First-principles data

monoclinic HfO2 [P21/c], Mg on Hf's site, net spin 2 μB at charge +2 and 1 μB at charge +1
functional: DD-r2SCAN
remark: the same atoms are lower as another defect; such values missed their lab check
effective phonon energy at charge +2, +2/+1 configuration coordinate: 26 meV
reorganisation energy λ for q = +1, starting at the q = +2 equilibrium geometry: 1.36 eV
SHR in charge state +1, from the geometry of charge state +2: 41
effective phonon energy at charge +1, +2/+1 configuration coordinate: 29 meV
luminescence band width at 0 K for capture of an electron by the defect with charge +2: 0.54 eV

monoclinic GaInO4Zn [No. 10], lithium substituting for zinc (Li_{Zn}), with its cations ordered, net spin 1 μB at charge 0 and 0 μB at charge -1
functional: HSE06 hybrid DFT
remark: such values missed their lab check
effective phonon energy at charge 0, 0/-1 configuration coordinate: 24 meV
reorganisation energy λ for q = -1, starting at the q = 0 equilibrium geometry: 1.39 eV
SHR in charge state -1, from the geometry of charge state 0: 42
effective phonon energy at charge -1, 0/-1 configuration coordinate: 29 meV
luminescence band width at 0 K for capture of an electron by the defect with charge 0: 0.46 eV